In experiments on unstrained TiO2 (anatase, I41/amd), the hole mass is 0.8 m_e (298 K). In experiments on unstrained TiO2 (phase not stated), the Young's modulus is 282 GPa (bulk). In experiments on unstrained TiO2 (rutile, P42/mnm), the shear modulus is 115 GPa. TiO2 [P42/mnm, no. 136] (at the lattice parameters of SnO2) was studied in DFT (PBE), where its reciprocal of the direction-averaged inverse hole effective mass equals 2.833 m_e, its GH equals 65.70 GPa, its E_VRH equals 152.2 GPa, its stiffness matrix element C11 equals 116.6 GPa and its stiffness matrix element C12 equals 9.44 GPa. As measured, unstrained ZnS (phase not stated) has a hole mass of 0.58 m_e (300 K, zincblende and wurtzite not distinguished). 8H-ZnS (ε_biax = -1% in the (10-10) plane) was studied in DFT-LDA, where its reciprocal of the direction-averaged inverse hole effective mass equals 0.359 m_e. SnSiO4 [Pc, no. 7] ((001) biaxial strain, ε∥ = +2%, ε⊥ = 0) was studied in DFT-LDA (remark: doubtful), where its reciprocal of the direction-averaged inverse hole effective mass equals 4.262 m_e. Within DFT (PBE), Mg2TiGeO6 [R3, no. 146] (at the lattice parameters of Mg2SnGeO6) (remark: doubtful) is found to have a reciprocal of the direction-averaged inverse hole effective mass of 2.179 m_e. Within LAK, alpha-Al2O3 [R-3c, no. 167] ((0001) biaxial strain, ε∥ = -3.6%, ε⊥ = 0) is found to have a reciprocal of the direction-averaged inverse hole effective mass of 1.250 m_e. Within WC, Na3Cl2I [P-6m2, no. 187] is found to have a reciprocal of the direction-averaged inverse hole effective mass of 0.607 m_e. Within PBEsol+U, BaSrTi2O6 [P4/mmm] (remark: doubtful) is found to have a reciprocal of the direction-averaged inverse hole effective mass of 1.097 m_e. HfTi3O8 [Cm, no. 8] (ε_biax = -1.2% in the (001) plane) was studied in GFN1-xTB (tight binding) (remark: doubtful), where its reciprocal of the direction-averaged inverse hole effective mass equals 3.363 m_e.